DFT results

Bi8Se9 (R-3m, No. 166) | SevenNet-l3i5+D3(BJ) (machine-learned potential) | volume 29 Å³ per atom
Ca3Ag3PBi2 (P-6, No. 174) | PBEsol | volume 23 Å³ per atom
CsSr2AsI2 (P-6m2, No. 187) | PET-OMAD-S (machine-learned potential) | volume 39 Å³ per atom
InGaAsP (R3m, No. 160) | LDA | volume 24 Å³ per atom
PbGe4Se3Te2 (R3m), -1.2% biaxial strain in the (0001) plane | SevenNet-0 (machine-learned potential) | volume 27 Å³ per atom
Ti2Ru4IrAl3 (P4mm) | SevenNet-0 (machine-learned potential) | volume 14 Å³ per atom
BaCaSn2O6 (P4/mmm, No. 123) | PBE | volume 14 Å³ per atom
InGa2Bi3 (P3m1, No. 156) | optB88-vdW | volume 36 Å³ per atom